DFT results

Compound; Case; Theory; Remark; Charge state stable for all Fermi levels in the Si band gap [e]
SiO2/Si(001) interface; Si dangling bond (backed by three Si, a model of the Pb1 centre) with added Br near the interface, 0.7 Å into the Si from interface 2; r²SCAN; "one site in one model; shallow levels aren't counted; a lower structure may be missing"; 0.00